Simulation summary

When the (100) GaIn₂As₃ surface [No. 119] (8.4 Å film) is calculated with HSEsol, the E_vac − E_CBM is 3.82 eV.
We ran PBE on a sheet of WMoSe4 and found that its E_vac − E_CBM is 3.69 eV.